## gas-phase reaction between CrO$_2$Cl$_2$ and SiH$_3$ yielding CrO$_2$Cl and SiH$_3$Cl by abstraction
CCSD(T)//ωB97X-D3(BJ) results
remark: the same calculation in ωB97M-V missed its lab check on activation energies; its basis overbinds saddles with such heavy atoms, so the barrier is probably too low
activation enthalpy at 298 K (from separated reactants, doublet path): 9.6 kJ/mol

## gas-phase ligand exchange between Mo(CH$_2$CHCH$_2$)$_4$ and Si$_2$H$_6$ to form MoH(CH$_2$CHCH$_2$)$_3$ and CH$_2$CHCH$_2$SiH$_2$SiH$_3$
PW6B95-D3(BJ)//ωB97X-D3(BJ) results
remark: not checked against measurements; part of the path wasn't followed, so the barrier may be higher
activation enthalpy at 298 K (from separated reactants, singlet path): 117.8 kJ/mol

## gas-phase protolysis SiH(CH3)3 + CH3C(O)OH → SiH(CH3)2(OC(CH3)(O)) + CH4
r2SCAN-D4//ωB97X-D3(BJ) results
remark: the same calculation in ωB97M-V missed its lab check on activation energies
activation enthalpy at 298 K (from separated reactants, singlet path): 136.1 kJ/mol

## gas-phase reaction between Ti(CH$_3$)Cl$_3$ and OH yielding Ti(CH$_2$)Cl$_3$ and H$_2$O by abstraction
PW6B95-D3(BJ)//ωB97X-D3(BJ) results
remark: the same calculation in ωB97M-V missed its lab check on activation energies
activation enthalpy at 298 K (from separated reactants, doublet path): -4.9 kJ/mol